Computed values

At the r²SCAN on r²SCAN+rVV10 geometries level, a free-standing (001) slab of tetragonal (P42/nmc) HfO₂ with 4 cation layers (indices for (a, b, c) = (3.6, 3.6, 5.2) Å, 2 H₂O(ads) per 25 Å² on each side) (remark: not checked against measurements) shows a ΔE_bulk of the parent phase relative to the m-phase (P21/c) of 147.5 meV per cation.
According to r²SCAN on r²SCAN+rVV10 geometries, a free-standing (110) film of 6 cation layers cut from tetragonal (P42/nmc) ZrO2 (indexed on a 3.6 × 3.6 × 5.2 Å cell, with 2 HCl taken up on each face per 26 Å² cell) (remark: not checked against measurements) has a ΔE_bulk of the parent phase relative to the m-phase (P21/c) of 79.8 meV per cation.